Calculated properties

## bare Ru(0001) slab, Hf(NO3)4 adsorbed on a full inhibitor layer of acetylacetone (enol) (bound by Hacac → C5H7O2* + ½ H2; 2.5 per nm²), simulation cell cross-section 1.57 nm²
transition-state theory on rev-vdW-DF2//r2SCAN+rVV10 results
remark: not checked against measurements; it binds more strongly between the inhibitors; the adsorbed precursor is ionized, so this holds only at about one per cell; with estimated vibrations
Arrhenius activation energy for molecular desorption (250 °C): 0.78 eV
log10 k_des (k_des in s⁻¹) for desorption of the intact molecule at 150 °C: 8.3
log10 k_des (k_des in s⁻¹) for desorption of the intact molecule at 250 °C: 10.1
log10 k_des (k_des in s⁻¹) for desorption of the intact molecule at 350 °C: 11.3